First-principles data

aluminum, substitutional Li impurity
functional: RPBE
remark: the same calculation in PBEsol missed its lab check
isotropic elastic dipole (positive for lattice expansion): -0.4 eV

gold, single vacancy
functional: DFT (r2SCAN)
remark: the same calculation in PBEsol missed its lab check
isotropic elastic dipole (positive for lattice expansion): -6.6 eV